Calculations on CoCu2Al2 (space group Imm2) with GGA-PBEsol yield a density of states within about 0.4 eV of the Fermi level of 0.496 states/eV per atom.

With HSE, we obtain for Cu3Ti-type SnCu3 a density of states within about 0.4 eV of the Fermi level of 0.214 states/eV per atom.

Calculations on monoclinic AgCuCaSr3Sb2 (space group No. 6) (superlattice period 2 + 2) with GGA-PBEsol yield a volume of 28.4 Å³ per atom.

Calculations on tetragonal Y3PSb2 (space group No. 139) with r²SCAN yield a volume of 27.6 Å³ per atom.